DFT results

(100)-oriented Cu₂O carrying 5.6 OH/nm² in bridge sites (simulating copper's native oxide) relative to methyl-capped amorphous SiO₂ carrying 2.8 Si-CH₃ and 1.4 residual OH per nm² (simulating SiOCH), initial uptake of bis(ethylcyclopentadienyl)ruthenium after the inhibitor (dimethylamino)trimethylsilane (100 Pa; a layer with a one-molecule gap in each cell wherever it stays, which leaves SiOCH with none), gas-phase precursor at a pressure of 10 Pa by transition-state theory on HSE06-D3(BJ)//r2SCAN+rVV10 (no better than guessing on published processes) (remark: r2SCAN+rVV10 missed its lab check on sticking probabilities; first steps on ideal surfaces, not a film's selectivity; one patch of a glass that a learned potential made; the slab may have a lower form; this approach missed its lab check on selectivity; uptake on SiOCH may be too high; uptake on oxidised Cu is rough) -> log₁₀(r(oxidised Cu)/r(SiOCH)), T = 250 °C 3.6, log₁₀(r(oxidised Cu)/r(SiOCH)), T = 350 °C 2.2